Simulation summary

rhombohedral NiFe in R-3m, (11-20) surface plane, 7.5 Å thick film by DFT-PBE → magnetic moment 1.7 Bohr magnetons per atom
L12 PtNi3 in Pm-3m, (111) surface, 4.2 Å film by DFT-PBE → magnetic moment 0.7 Bohr magnetons per atom